[DD-PBE0 on HSE06 geometries] α-Al2O3 [R-3c], Fe on Al's site, charge -1, spin 2, about C1 symmetry, nucleus: Al with 6 O at 1.86 to 1.99 Å, 3.44 Å from the atom with the most spin: ²⁷Al quadrupolar coupling constant = -5.09 MHz, spin-up minus spin-down electron count in the atom's Voronoi cell = 0.002 electrons